We ran r2SCAN+rVV10 on AlSb (110) [F-43m] with a SnSe (010) [Cmcm] overlayer and found that its W_sep is 0.423 J m⁻², its minimum interfacial distance is 2.46 Å and its interfacial dipole energy is -1.18 eV. When C2/c BiVO4(010) on C2221 Y3TaO7(010) is calculated with r2SCAN+rVV10, the W_sep is 1.23 J m⁻², the minimum interfacial distance is 2.05 Å and the interfacial dipole energy is 0.100 eV. We ran r2SCAN+rVV10 on TbAs (100) [Fm-3m] with a CoAl (110) [Pm-3m] overlayer and found that its W_sep is 1.99 J m⁻², its minimum interfacial distance is 2.41 Å and its contact potential difference Φ(CoAl) − Φ(TbAs) is 1.03 eV. When Ti3AlC2 (0001) [P6_3/mmc] with a Ti3O (0001) [P-31c] overlayer is calculated with r2SCAN+rVV10, the W_sep is 4.35 J m⁻², the minimum interfacial distance is 2.15 Å and the contact potential difference Φ(Ti3O) − Φ(Ti3AlC2) is -0.807 eV. We ran r2SCAN+rVV10 on B6P (01-12) [R-3m] with a Nb (110) [Im-3m] overlayer (remark: this method failed a lab check: work of separation) and found that its W_sep is 4.23 J m⁻². When Im-3m Na(111) on P63/mmc Mo2GaC(0001), fit 2 is calculated with r2SCAN+rVV10, the W_sep is 1.47 J m⁻², the minimum interfacial distance is 3.03 Å and the contact potential difference Φ(Na) − Φ(Mo2GaC) is -2.07 eV. We ran r2SCAN+rVV10 on SrNb2O6 (010) [P2_1/c] with a SrTl (110) [Pm-3m] overlayer (remark: this method failed a lab check: work of separation) and found that its W_sep is 1.17 J m⁻². When HfSi (210) [Pnma] with an In (110) [I4/mmm] overlayer, lattice match 3 is calculated with r2SCAN+rVV10, the W_sep is 1.47 J m⁻², the minimum interfacial distance is 2.72 Å and the contact potential difference Φ(In) − Φ(HfSi) is -0.113 eV. We ran r2SCAN+rVV10 on Cu (110) [Fm-3m] with a ZrTe2 (0001) [P-3m1] overlayer, lattice match 2 and found that its W_sep is 1.23 J m⁻², its minimum interfacial distance is 2.49 Å and its contact potential difference Φ(ZrTe2) − Φ(Cu) is 0.533 eV. We ran r2SCAN+rVV10 on P63/mmc TaS2(0001) on P63mc CdS(10-10) (remark: this method failed a lab check: work of separation) and found that its W_sep is 0.303 J m⁻². We ran r2SCAN+rVV10 on Cu (100) [Fm-3m] with a ThRh3 (100) [Pm-3m] overlayer and found that its W_sep is 4.01 J m⁻², its minimum interfacial distance is 2.51 Å and its contact potential difference Φ(ThRh3) − Φ(Cu) is 0.172 eV. We ran r2SCAN+rVV10 on LiF (100) [Fm-3m] with a GaP (100) [F-43m] overlayer and found that its W_sep is 0.390 J m⁻², its minimum interfacial distance is 2.18 Å and its interfacial dipole energy is 1.53 eV.